r2SCAN meta-GGA gives LaCrC₂ (Pnma) a magnetic moment of 0.00 μB/atom. r2SCAN meta-GGA gives AcOF (R-3m) a magnetic moment of 0.00 μB/atom. DFT (PBEsol) predicts that CsP₂ (P2₁/m) has a magnetic moment of 0.00 μB/atom. r2SCAN+rVV10 gives BiNbO2Cl4 (Pm) a magnetic moment of 0.00 μB/atom. r2SCAN+rVV10 predicts that ErOCl (P6₃mc) (remark: 4f moments left out) has a magnetic moment of 0.00 μB/atom. HSE06 hybrid DFT predicts that zinc-blende GaP (F-43m) has a magnetic moment of 0.00 μB/atom. r2SCAN meta-GGA gives CaBN (Cmcm) a magnetic moment of 0.00 μB/atom. r2SCAN+U predicts that LiNi₂FeO₄ (P4/mmm) has a magnetic moment of 0.00 μB/atom. vdW-DF3-opt2 gives RePS (Pmn2₁) a magnetic moment of 0.00 μB/atom. r2SCAN meta-GGA gives CaNi₂Si (Cmcm) a magnetic moment of 0.00 μB/atom. r2SCAN+rVV10 predicts that IrSi3P3 (Cm) has a magnetic moment of 0.00 μB/atom. r2SCAN meta-GGA predicts that YOs₂SiC (Cmcm) has a magnetic moment of 0.00 μB/atom.